DFT results

* monoclinic-phase HfO2 (-111), bare prior to replacing O with 2 Cl (3.1 per square nanometre), recoil ejection of Hf from the surface, Hf kicked along the outward surface normal with 22.56 eV, bonded by 5 Hf-O and 1 Hf-Cl bonds, 2.63 Å beneath the topmost atom, 1.31 nm² supercell, T = 0 K, single trajectory: r²SCAN molecular dynamics (remark: may be off, as the trajectory didn't conserve energy well) potential energy gain after 456.04 fs 16.27 eV
* reconstructed adsorbate-free β-Si3N4(0001), one impact of a neutral 5 eV Cl atom, along the normal, targeting a point 0.1 Å from the highest Si, on a line 0.10 Å from Si 0.6 Å below the top and 1.66 Å from N at the top, slab at 0 K, depths under the host's highest atom (negative = above): r²SCAN molecular dynamics (remark: one trajectory, not a mean) potential energy gain after 1.3 fs -0.26 eV, potential energy gain after 13 fs -0.48 eV, potential energy gain after 24.4 fs -0.88 eV, potential energy gain after 36 fs 0.90 eV, potential energy gain after 40.4 fs 2.85 eV, potential energy gain after 76.9 fs 2.19 eV